Q: What does r2SCAN meta-GGA give for Rb₃LiOsO₄ (C2/c, No. 15)?
A: The calculated energy gap is 0.87 eV.

Q: What does r2SCAN meta-GGA give for SrPd₃Se₄ (Pm3̄n, No. 223)?
A: The shortest Pd–Se distance is 2.50 Å and the shortest Sr–Se distance is 3.06 Å.

Q: What does r2SCAN+rVV10 give for Sr₅YS₆ (C2/m, No. 12)?
A: The average volume per atom is 25.8 A^3/atom.

Task: estimate the r2SCAN+rVV10 result for Cs₂AlBSe₄ (C2, No. 5).
Answer: valence-band hole effective mass at an angle of 3° to c 0.92 m0 and hole effective mass at 3° from the normal to the bc plane 1.4 m0

Task: estimate the HSE06 hybrid DFT result for niobium(IV) diphosphate (NbP₂O₇) (P2₁, No. 4).
Answer: highest Nb on-site moment magnitude within atom-centered spheres 0.50 Bohr magnetons

Q: What does r2SCAN meta-GGA give for Y2Pd2Zn3 (C2/m)?
A: The stiffness matrix element C44 is 61.4 GPa, the stiffness matrix element C55 is 38.9 GPa, the stiffness matrix element C66 is 21.9 GPa, the stiffness matrix element C15 is 1.4 GPa, the stiffness matrix element C25 is -3.7 GPa and the stiffness matrix element C35 is 15.1 GPa.

Q: What does r2SCAN+rVV10 give for CaInSb (Cmcm)?
A: The real permittivity ε′ at 633 nm is 19 and the dielectric loss factor ε″ at 633 nm wavelength is 7.5.

Task: estimate the r2SCAN meta-GGA result for SrZnP2 (Pnma).
Answer: interband imaginary permittivity ε″ at 3 eV 7.6 and interband imaginary permittivity ε″ at 5 eV 14